First-principles data

Hf2PSeS (P1) | rev-vdW-DF2 | calculated energy gap 0.00 eV
AlGa4NP4 (P1) | r²SCAN | calculated energy gap 1.94 eV